Simulation summary

Compound & Space group & Case & Functional & Remark & Result \\
\hline
amorphous Ta2O5 with 4.7 OH per nm² & - & etch step *Ta + *OH + HBr(g) → *Ta-Br + H2O(g) (HBr turning OH into H2O), at a site with one Ta that starts bonded to O at 1.86, O at 1.90, O at 1.93, O at 1.97, O at 2.16 and O at 2.17 Å, 1.27 nm² cell & r2SCAN+rVV10 & one patch of a glass that a learned potential made; the surface is metastable, as it has a lower form & ZPE(adsorbed reactant state) − ZPE(separated reactants) 0.03 eV; ΔE$_{ZPE}$ (separated reactants → separated products) 0.07 eV \\
monoclinic ZrO2 & P21/c & Mn on Zr's site, charge +2, spin 1/2, about C1 symmetry, nucleus: Zr with 7 O at 2.03 to 2.33 Å, 3.94 Å from the atom with the most spin & PBEsol on HSE06 geometries & hardly checked against measurements for such a metal; the ground state is unsure; may be spin-contaminated; the isotropic part is numerically unsure by about 3 MHz; the isotropic part lacks core polarization & a$_{iso}$(⁹¹Zr) -14.0 MHz \\
amorphous In-Ga-Zn-O (In:Ga:Zn = 4:1:1) & - & In atom (bonded to 6 O; 3.63 Å from the defect) at an O vacancy holding two H (charge 0; as two H on metals; the missing O was bonded to 4 In; nearest metals In at 2.1 Å, In at 2.2 Å, In at 2.3 Å, In at 2.4 Å and Ga at 3.2 Å) & HSE06 on r2SCAN geometries & such values missed their lab check, which had only other elements; a learned potential made the glass; the sign means little, as η is near 1 & ¹¹⁵In quadrupolar coupling constant C_Q 158 MHz \\
α-cristobalite SiO2(101) with 4.9 single silanols per nm² & - & reaction O-H* + SiMe3(NHSiMe3) + H2O → O-SiMe3* + SiMe3(NH2) + H2O (first ligand exchange), 1.63 nm² cell & r2SCAN+rVV10 & not checked against measurements & coadsorption energy of both molecules in the pre-reaction state, negative when bound -1.61 eV; reaction energy from separated reactants to separated products -0.75 eV; final-state energy with the by-product desorbed, referenced to the isolated reactants (best site found) -0.83 eV; ΔE$_{rxn}$ from separated reactants to products still adsorbed on the surface -2.35 eV; combined desorption energy of both gaseous products 1.60 eV \\
CuAl2 & I4/mcm & randomly placed Ge atoms on Al sites, 2.9 per 100 lattice sites, or 4% of the Al sites & PBEsol & - & crystal density 4.63 g/cc; ΔV/V$_{0}$ vs. the defect-free crystal with equal site count (uncertainty ≥ 0.5 percentage points) 0.1 % \\
a free-standing (0001) film of 6 cation layers cut from hexagonal (P-3m1) La2O3 & - & indexed on a 3.9 × 3.9 × 6.1 Å cell, 2×2 cell, bare, doped with 2 N for O and 1 O vacancy per 53 Å² cell, dopants in the middle layers & r2SCAN on r2SCAN+rVV10 geometries & not checked against measurements & solution energy with NH$_{3}$ consumed and H$_{2}$O released 3.889 eV per N; absolute difference in vacuum-level step between the doped and undoped films 0.45 eV \\
Σ3 (111)[1$\bar{1}$0] symmetric tilt grain boundary of CsCl-structured NiAl with F in interstitial sites & - & 1.76 at/nm² of solute & PBEsol + Landauer transport & the same calculation in r2SCAN missed its lab check on pure metals' clean boundaries; may not be converged & change in specific resistance relative to the clean grain boundary 0.335 fΩ m²; RA 1.01 fΩ m² \\
SiH2CH3 adsorbed on Co/Si-terminated CoSi(100) precovered with 3.4 CO per nm² & - & 1.17 nm² cell & optB88-vdW//rev-vdW-DF2 & the same calculation in rev-vdW-DF2 missed its lab check on clean surfaces & formation energy relative to CH$_{4}$(g), SiH$_{4}$(g) and H$_{2}$(g) -1.00 eV; ΔE$_{ads}$ relative to the clean surface (positive = weaker adsorption) -0.15 eV \\
Si$_{2}$Cl$_{6}$ on aminated monoclinic HfO$_{2}$(001) bearing 3.8 nm⁻² bridging NH$_{2}$ and 3.8 nm⁻² bridging OH & - & adsorbed without dissociation, 0.95/nm² & r2SCAN+rVV10 & the surface is metastable, as it has a lower form & surface distortion energy 1.23 eV; adsorbate deformation energy 2.88 eV; adsorbate-slab interaction energy, excluding deformation energies -5.76 eV; E$_{c}$^nl contribution to E$_{ads}$ -0.77 eV \\
alpha-Al$_{2}$O$_{3}$ & R$\bar{3}$c & zinc-vacancy pair ($\mathrm{Zn_{Al}}$–$\mathrm{V_{Al}}$), most favourable atomic arrangement for each defect charge & DD-r2SCAN & the spin is unsure; not checked against measurements & (-/2-) thermodynamic transition level above the valence band edge 2.89 eV; pressure derivative of the (-1/-2) level position above the valence-band maximum 6 meV/GPa; pressure coefficient of the energy separation from the (-1/-2) level up to the CBM 44 meV/GPa \\
Rh(100) with adsorbed C$_{2}$H$_{4}$ & - & - & detailed balance with unit sticking on r2SCAN+rVV10//rev-vdW-DF2 & the same calculation in rev-vdW-DF2 missed its lab check on binding energies & lg(k$_{des}$/s⁻¹) at T = 200 °C -1.2; lg(k$_{des}$/s⁻¹) at T = 300 °C 1.8; lg(k$_{des}$/s⁻¹) at T = 400 °C 3.9 \\
substitutional W on an Ga site with added F near the amorphous HfO$_{2}$/amorphous InGaZnO$_{4}$ interface & - & 2.8 Å into the a-InGaZnO$_{4}$ from interface 1 & r2SCAN & one site in one model; shallow levels aren't counted; its depth differs with its charge & most stable charge state over the full E$_{F}$ range of the a-InGaZnO$_{4}$ bandgap 2 e \\
one Cu adatom on the Ag(111) surface biaxially compressed by 3% & - & - & r2SCAN+rVV10 & - & shortest distance to an Ag atom at the most stable adsorption site 2.53 Å; perpendicular height over the clean surface's highest atom, in the most favorable site 1.91 Å; net atomic charge from Bader analysis at the most stable site 0.07 e; adatom spin moment magnitude (Hirshfeld) at the preferred adsorption site 0.00 μB; E$_{hcp}$ − E$_{fcc}$ 0.005 eV \\
aqueous Ti-O scission with H$_{3}$PO$_{4}$ as the etching species (TiF$_{3}$-OTi(OH)$_{3}$ cluster for TiO$_{2}$) & - & 3 additional explicit waters, etchant concentration 1 mol/L, via initial coordination of the entering group to the metal & LC-ωPBE-D3(BJ)/SMD//B3LYP-D4 & this method missed its lab check; includes the metal's uptake of water; the metal may hold too few waters; forms with a further bridge, which can be much lower, were left out & Gibbs energy change ΔG for forming the prereaction complex from the separated reactants at 25 °C -34.7 kJ mol⁻¹; free energy of the Ti–O bond-forming transition state TS1 relative to the isolated reactants at 25 °C -10.2 kJ mol⁻¹; free-energy difference at 25 °C (first intermediate, with the bond intact and a non-water entering group attached to the metal, minus separated reactants) -52.8 kJ mol⁻¹; relative Gibbs energy of TS2 (hydrogen transfer, 25 °C, separated reactants as zero) -23.3 kJ mol⁻¹; relative free energy of the bond-intact second intermediate bearing a new non-aqua ligand on the metal (25 °C, sum of isolated reactants set to zero) -51.5 kJ mol⁻¹; Gibbs energy ΔG of the Ti–O bond-breaking transition state TS3 at 25 °C referenced to infinitely separated reactants -3.9 kJ mol⁻¹ \\
near-interface H_i at the GaAs(110)/HfO$_{2}$ interface & - & 1.9 Å into the GaAs from interface 2, the lower (110) face of GaAs against HfO2, bonded to 1 As + 1 Ga at charge +1, bonded to 1 Ga at charge -1 & r2SCAN & one site in one model; includes a wider rearrangement of the stack; not converged with the cell's size; its depth differs with its charge; the same calculation in HSE06 missed its lab check & effective correlation energy U for defect charge q = 0 -0.97 eV \\
bare rutile TiO2(110) & - & C atom (in C2H3O2; bonded to 2 O and C) of reacted acetic acid (split into C2H3O2 (on Ti) and H (on O)), coverage 0.87 per nm² & r2SCAN+rVV10 & other products may be lower & d_C-O 1.27 Å; bond length d(C-C) 1.49 Å; Δz above the uppermost heavy atom of the adsorbate-free surface 1.3 Å \\
Ni2Al3 & P-3m1 & He migration by the interstitial mechanism, in the fastest direction, within the (001) plane & PBEsol + harmonic transition-state theory on rescaled r2SCAN geometries and vibrations & not checked against measurements & log10 diffusivity (m²/s, T = 100 °C) -37.1; log10 diffusivity (m²/s, T = 400 °C) -22.8; log10 diffusivity (m²/s, T = 800 °C) -16.2; activation energy for diffusion from the Arrhenius slope at 400 °C 2.38 eV; base-10 logarithm of the Arrhenius prefactor for diffusion in m²/s at 400 °C -5.0 \\
amorphous In-Ga oxide (In:Ga = 2:1) & - & O atom (bonded to 2 In and 1 Ga; 3.27 Å from the defect) at interstitial H (charge -1; as a hydroxyl; nearest metals In at 2.5 Å, Ga at 2.7 Å, In at 2.8 Å, In at 2.8 Å and Ga at 2.9 Å) & HSE06 on r2SCAN geometries & such values missed their lab check; a learned potential made the glass; it may ionize in a larger cell; metals trap two of the electrons, and in HSE06 such forms are almost never as stable as charge +1; includes a lasting rearrangement of the glass & ¹⁷O quadrupolar coupling constant C_Q 4.26 MHz \\
Cr at the Σ13 (31$\bar{4}$0)[0001] symmetric tilt grain boundary in hcp Ru & - & Γ = 1/0.83 atoms/nm² & RPBE & only its sign in r2SCAN was checked against measurements; the host has moments that may be an artifact & Rice-Wang ΔW$_{sep}$ per solute, most favorable free-surface site on either side of the fracture (< 0 embrittling) 0.29 eV \\
bixbyite In2O3 & Ia-3 & Te on O's site, net spin 0 μB at charge +6 and 1 μB at charge +5, in a metastable form at charge +6 & HISS & it has rearranged away from the named sites; a lower state was found; one charge is never the lowest (negative U); an unsure charge correction; such values missed their lab check & E$_{rel}$ (q = +6, from the q = +5 geometry) 1.78 eV \\
atomic O adsorbed on Si-terminated MnP-type RhSi(011) (axes b < a < c) precovered with 15.2 Si per nm² & - & 1.58 nm² cell & r2SCAN+rVV10//rev-vdW-DF2 & the same calculation in rev-vdW-DF2 missed its lab check on clean surfaces & formation energy (reference species: H$_{2}$O(g), H$_{2}$(g)) -1.30 eV; ΔE$_{ads}$ relative to the clean surface (positive = weaker adsorption) -1.48 eV \\
O3 adsorbed on Ir(211) precovered with 1.6 hfac per nm² & - & 1.82 nm² cell, hfac: hexafluoroacetylacetonate & rev-vdW-DF2 & an adsorbed state may be short-lived; only a state on top of the layer, and a chemisorbed one may have been missed; it may split as it lands & net adsorbate charge (Bader partitioning of the electron density) -0.12 e; adsorbate-induced work function change 0.15 eV; wavenumber of the stiffest harmonic adsorbate mode 1109 cm⁻¹ \\
SiH$_{2}$Cl$_{2}$ adsorbate on the Si-terminated (011) surface of IrSi (axis setting b < a < c) precovered with 5.1 F atoms per nm² & - & surface cell area 1.57 nm² & optB88-vdW//rev-vdW-DF2 & the same calculation in rev-vdW-DF2 missed its lab check on clean surfaces; it may split as it lands & adsorption energy ΔE$_{ads}$ (exothermic negative) -0.72 eV \\
aqueous cleavage of the Ge-Ge bond of GeH3-GeH3 (a cluster model of germanium) by OH⁻ with N(CH3)4⁺ & - & 3 extra explicit H2O, [preassociated etchant] = 1 M, direct route, no adduct & ωB97M-V/SMD//B3LYP-D4 & this method missed its lab check & Gibbs energy change ΔG for forming the prereaction complex from the separated reactants at 25 °C 22.3 kJ mol⁻¹; free energy of the first transition state (Ge–O bond formation, Ge–Ge bond breaking and hydrogen transfer) with respect to the isolated reactants at 25 °C 86.9 kJ mol⁻¹; Gibbs free energy change from the separated reactants to the bond-cleaved intermediate bearing a new group on the central atom at 25 °C 69.1 kJ mol⁻¹; G(product complex) − G(separated reactants) at 25 °C 26.5 kJ mol⁻¹ \\
an O vacancy near the interface of Al2O3 on Si(001) & - & 2.8 Å into the amorphous Al2O3 from interface 1, the upper (001) face of Si against Al2O3, total charge 0, reaction: the O vacancy + H2 → 2 H on its cations & r2SCAN + harmonic transition-state theory & one path at one site in one model; only H's modes are counted; no tunnelling; not checked against measurements & deuterium kinetic isotope effect (k$_{H}$/k$_{D}$) on the forward rate constant at 125 °C 2.7; deuterium kinetic isotope effect (k$_{H}$/k$_{D}$) on the forward rate constant at 400 °C 2.3; deuterium kinetic isotope effect (k$_{H}$/k$_{D}$) for the backward reaction at 125 °C 2.0; deuterium kinetic isotope effect (k$_{H}$/k$_{D}$) for the backward reaction at 400 °C 1.6 \\
amorphous InGaZnO$_{4}$ with 6.9 OH groups per square nanometer & - & reaction O-Ti(NMe2)3* + H2O → O-Ti(NMe2)2(OH)* + HNMe2 (co-reactant's ligand exchange; following O-H* + Ti(NMe2)4 → O-Ti(NMe2)3* + HNMe2; the grafted Ti is bonded to two O of the surface), 1.16 nm² surface cell & RPBE//r2SCAN+rVV10 & r2SCAN+rVV10 missed its lab check on barriers; a higher saddle may lie on the way; one patch of a glass that a learned potential made; the path ends above the lowest product, and the step's own rise may be far lower & overall energy barrier including desorption (largest rise from any state to a later one) 0.82 eV \\
MgO & - & scandium-titanium pair ($\mathrm{Sc_{Mg}}$–$\mathrm{Ti_{Mg}}$), charge +1, spin 1, about C2v symmetry, nucleus: O with 5 Mg at 2.08 to 2.12 Å and 1 Ti at 2.16 Å, 2.16 Å from the atom with the most spin, mean of 2 alike & HSE06 & - & principal component of A(¹⁷O) with the smallest absolute value 1.05 MHz; intermediate-magnitude principal value of the ¹⁷O hyperfine tensor -1.30 MHz; largest-magnitude principal value of the ¹⁷O hyperfine tensor 3.18 MHz; A$_{iso}$^core(¹⁷O) 0.96 MHz \\
tantalum substituting for Sc at the Σ3 (112)[1$\bar{1}$0] symmetric tilt grain boundary in L1₂ Al$_{3}$Sc & - & 0.61 at/nm² of solute & r2SCAN & not checked against measurements & minimum E$_{seg}$ with respect to an equivalent bulk Al$_{3}$Sc site (negative if bound) -0.69 eV \\
HfO$_{2}$/SiO$_{2}$ dielectric stack on the (001) surface of Si$_{0.75}$Ge$_{0.25}$ constrained in plane to the Si lattice constant & - & Si dangling bond (backed by two Ge and one O) with added Cl (charge 0; 0.5 Å into the amorphous SiO2 from the Si0.75Ge0.25/SiO2 interface at the channel's lower face; nearest its centre are Si at 1.0 Å, Cl at 1.0 Å and O at 2.1 Å) in a stack & PBEsol on HSE06 geometries & atoms' shifts narrowly missed their lab check; one small model of the interface; the alloy is an ordered stand-in & change in initial-state Si 2p binding energy caused by the defect at one atom 3.7 Å from its centre 0.01 eV; change in initial-state O 1s binding energy caused by the defect at one atom 3.9 Å from its centre -0.07 eV; change in initial-state Si 2p binding energy caused by the defect at one atom 3.9 Å from its centre 0.02 eV; change in initial-state O 1s binding energy caused by the defect at one atom 4.0 Å from its centre -0.01 eV; change in initial-state Si 2p binding energy caused by the defect at one atom 4.2 Å from its centre -0.06 eV; change in initial-state O 1s binding energy caused by the defect at one atom 4.3 Å from its centre 0.03 eV \\
BN & F$\bar{4}$3m & carbon-carbon pair ($\mathrm{C_{N}}$–$\mathrm{C_{N}}$), charge -1, spin 1/2, about C2v symmetry, nucleus: B with 4 N at 1.56 to 1.57 Å, 3.97 Å from the atom with the most spin, mean of 2 alike & HSE06 & - & ¹¹B quadrupolar coupling constant C$_{Q}$ -0.09 MHz; spin-up minus spin-down electron count in the atom's Voronoi cell 0.006 electrons; N$_{s}$↑ − N$_{s}$↓ in the atom's PAW sphere 0.001 electrons; N$_{p}$↑ − N$_{p}$↓ in the atom's PAW sphere 0.004 electrons \\
amorphous In-Zn oxide (In:Zn = 1:5) & - & O atom (bonded to 4 Zn; 3.63 Å from the defect) at an O vacancy (charge 0; the missing O was bonded to 4 Zn; nearest metals Zn at 1.7 Å, Zn at 1.8 Å, Zn at 1.9 Å, Zn at 2.1 Å and Zn at 3.2 Å) & r2SCAN & such values missed their lab check; a learned potential made the glass; it may ionize in a larger cell; the sign means little, as η is near 1 & ¹⁷O quadrupolar coupling constant C_Q -2.67 MHz; EFG tensor asymmetry 0.96 \\
AlN & - & titanium-yttrium pair ($\mathrm{Ti_{Al}}$–$\mathrm{Y_{Al}}$), charge -1, spin 1, about Cs symmetry, nucleus: Al with 4 N at 1.89 to 1.92 Å, 2.85 Å from the atom with the most spin & PBEsol on HSE06 geometries & - & quadrupole coupling constant C$_{Q}$(²⁷Al) -1.75 MHz; spin-up minus spin-down electron count in the atom's Voronoi cell 0.041 electrons \\